First-principles data

In2Au3Ag4 [P-1, No. 2]; DFT (r2SCAN); real permittivity ε′ at 633 nm: -18; imaginary relative permittivity (2nk) at 633 nm: 14
ScRh3Ga2 [P-3m1]; DFT (r2SCAN); real permittivity ε′ at 633 nm: 3.8; imaginary relative permittivity (2nk) at 633 nm: 17